crystal  case  functional  remark  result
aqueous cleavage of the Ge-H bond of GeH(GeH3)2-H (a cluster model of germanium) by water (helped by ethylenediamine)  3 further explicit waters, etchant at 1 mol/L, associative path  r2SCAN-D4/SMD//B3LYP-D4  this method missed its lab check  free energy of the pre-reaction complex with respect to the isolated reactants at 25 °C 24.5 kJ mol⁻¹; relative Gibbs energy of TS1 (Ge-O formation, 25 °C, separated reactants taken as zero) 126.2 kJ mol⁻¹; ΔG of the first intermediate (adduct) vs. separated reactants at 25 °C 121.1 kJ mol⁻¹; ΔG(IM2) relative to isolated reactants (bond cleaved, new group on central atom, T = 25 °C) 127.5 kJ mol⁻¹; Gibbs free energy change from the separated reactants to the product complex at 25 °C 23.0 kJ mol⁻¹
aqueous cleavage of the Si-H bond of Si(SiH3)(NH2)(OH)-H (a cluster model of silicon with nitrogen) by HF  3 further explicit waters, etchant at 1 mol/L, associative path  PBE0-D3(BJ)/SMD//B3LYP-D4  this method missed its lab check  free energy of the pre-reaction complex with respect to the isolated reactants at 25 °C 2.4 kJ mol⁻¹; Gibbs energy of the first transition state relative to the separated reactants (Si-F forms and Si-O forms, 25 °C) 51.9 kJ/mol; ΔG_IM relative to the sum of the isolated reactants (adduct intermediate, T = 25 °C) 12.6 kJ mol⁻¹; G(TS2) − G(separated reactants) for Si–H cleavage with 3 H transfers at 25 °C 53.2 kJ mol⁻¹; Gibbs free energy change from the separated reactants to the product complex at 25 °C -110.9 kJ mol⁻¹